Simulation summary

r2SCAN gives Ba2BiAmO6 in C2/m, monoclinic a mean Bader effective charge QB of Ba of 1.59 e, a mean Bader effective charge QB of Bi of 2.01 e, a mean Bader effective charge QB of Am of 2.35 e and a mean Bader effective charge QB of O of -1.26 e.
r2SCAN gives La5Cu2Au3Al15 in I4mm a mean Bader effective charge QB of La of 1.41 e, a mean Bader effective charge QB of Cu of -2.21 e, a mean Bader effective charge QB of Au of -3.09 e and a mean Bader effective charge QB of Al of 0.44 e.
r2SCAN predicts that Nb5Si2As in I4/mcm, tetragonal has a mean Bader effective charge QB of Nb of 0.76 e, a mean Bader effective charge QB of Si of -1.19 e and a mean Bader effective charge QB of As of -1.43 e.
r2SCAN gives Co7Rh3 in C2/m a mean Bader effective charge QB of Co of 0.22 e and a mean Bader effective charge QB of Rh of -0.52 e.
r2SCAN predicts that Na4CdZnSi4O12 in C2 has a mean Bader effective charge QB of Na of 0.89 e, a mean Bader effective charge QB of Cd of 1.28 e, a mean Bader effective charge QB of Zn of 1.33 e, a mean Bader effective charge QB of Si of 3.32 e and a mean Bader effective charge QB of O of -1.62 e.
r2SCAN gives β-Sn2P2O7 in P-1, triclinic a mean Bader effective charge QB of Sn of 1.54 e, a mean Bader effective charge QB of P of 3.87 e and a mean Bader effective charge QB of O of -1.55 e.
r2SCAN predicts that PdPt6Al in P4/mmm has a mean Bader effective charge QB of Pd of 0.15 e, a mean Bader effective charge QB of Pt of -0.40 e and a mean Bader effective charge QB of Al of 2.24 e.
r2SCAN gives V5Se4 in C2/m, monoclinic a mean Bader effective charge QB of V of 0.90 e and a mean Bader effective charge QB of Se of -1.12 e.
r2SCAN predicts that Mn5Fe5Si2C2 in Cmcm, orthorhombic has a mean Bader effective charge QB of Mn of 0.51 e, a mean Bader effective charge QB of Fe of 0.21 e, a mean Bader effective charge QB of Si of -0.45 e and a mean Bader effective charge QB of C of -1.35 e.
r²SCAN+U gives Ca3Mn2WO9 in P2_1/c, monoclinic a mean Bader effective charge QB of Ca of 1.61 e, a mean Bader effective charge QB of Mn of 1.83 e, a mean Bader effective charge QB of W of 3.18 e and a mean Bader effective charge QB of O of -1.30 e.
r2SCAN gives enargite (Cu3AsS4) a mean Bader effective charge QB of Cu of 0.57 e, a mean Bader effective charge QB of As of 1.01 e and a mean Bader effective charge QB of S of -0.68 e.
r2SCAN predicts that Ba3EuIr2O9 in C2/c, monoclinic has a mean Bader effective charge QB of Ba of 1.61 e, a mean Bader effective charge QB of Eu of 1.97 e, a mean Bader effective charge QB of Ir of 1.83 e and a mean Bader effective charge QB of O of -1.16 e.